Calculated properties

cobalt(II) pyroarsenate (Co₂As₂O₇) [Cc, no. 9]; r²SCAN+U; first-stage gravimetric O₂ release capacity 2.8 %
cubic perovskite LaCuO₃; r²SCAN; first-stage gravimetric O₂ release capacity 2.1 %
Sn3(PO4)P [P3]; r²SCAN+rVV10; first-stage gravimetric O₂ release capacity 13.3 %
RaBaCaIrO6 [F-43m]; r²SCAN; first-stage gravimetric O₂ release capacity 1.9 %
KNaRuO₄ [Pna2₁, no. 33]; r²SCAN; first-stage gravimetric O₂ release capacity 2.5 %